Calculated properties

* tetragonal CoZrSi (P4/nmm): HSE06 N(E) within ~0.4 eV of E_F 0.455 states/eV per atom
* tetragonal Zn₄AgCa₂Ge₃ (P-4m2), Ag_Zn[0] defect (site 3 of 3), 30-atom cell: r2SCAN+D3(BJ)-ATM N(E) within ~0.4 eV of E_F 0.256 states/eV per atom
* monoclinic Pt₃Rh₈ (C2/m), Vac_Rh[0] defect (site 2 of 4), 33-atom cell: r2SCAN N(E) within ~0.4 eV of E_F 1.410 states/eV per atom
* Co2B (I4/mcm), Sn substituting for Co, 1 in 16: r2SCAN N(E) within ~0.4 eV of E_F 0.611 states/eV per atom, spin polarisation in the vicinity of the Fermi level -56.41 %, M_tot per cell 17.4 μ_B, maximum site-projected spin moment 1.589 μ_B